Simulation summary

DD-PBE0 on HSE06 geometries predicts that a defect pair of a N-for-O substitution and an O vacancy (N_O–V_O) in B4 ZnO (charge 0, spin 1/2, about Cs symmetry, nucleus: Zn with 3 O at 1.94 to 1.95 Å, with the most spin, mean of 2 alike) (remark: this charge is never the stable one; the isotropic part lacks core polarization) has a ⁶⁷Zn isotropic hyperfine interaction A_iso of 105 MHz and a Zn-67 anisotropic HFCC A_dip (A∥ = A_iso + 2A_dip) of 6.39 MHz.